{"formula": "InSbSe3", "sg": "No. 12", "xc": "PBEsol+D3(BJ)", "electronic DOS in a window of about ±0.2 eV centered on the Fermi energy [states/eV per atom]": 0.198}